formula; space group; system; functional; remark; Si-29 contact hyperfine constant [MHz]; axial component b of the ²⁹Si hyperfine tensor (A∥ = a + 2b) [MHz]
diamond cubic Si; #227; complex of hydrogen at an interstitial site and a silver substitutional, charge -1, spin 1/2, about Cs symmetry, nucleus: Si with 4 Si at 2.35 to 2.36 Å, 3.8 Å from the atom with the most spin, mean of 2 alike, the lower in axial coupling's size of 2 such; DD-PBE0 on HSE06 geometries; "not fully relaxed; the isotropic part lacks core polarization"; -12.1; -2.02
4H-SiC; -; complex of hydrogen at an interstitial site and nitrogen substituting for carbon, 4H polytype, charge +1, spin 1/2, on the quasi-cubic site of C, about Cs symmetry, nucleus: Si with 4 C at 1.87 to 1.89 Å, 2.46 Å from the atom with the most spin; DD-PBE0 on HSE06 geometries; "this charge is never the stable one; the isotropic part lacks core polarization"; -23.7; -1.86
beta-Si3N4; -; tantalum at an interstitial site, charge +3, spin 1, about S6 symmetry, nucleus: Si with 4 N at 1.72 to 1.75 Å, 4.55 Å from the atom with the most spin, mean of 6 alike; DD-PBE0 on HSE06 geometries; the isotropic part lacks core polarization; -0.38; -0.13
low quartz (SiO2); -; complex of copper at an interstitial site and carbon substituting for oxygen, charge +1, spin 1, about C1 symmetry, nucleus: Si with 3 O at 1.61 to 1.62 Å and 1 C at 1.79 Å, 1.79 Å from the atom with the most spin; PBEsol on HSE06 geometries; "the ground state is unsure; the isotropic part lacks core polarization"; 15.4; -1.27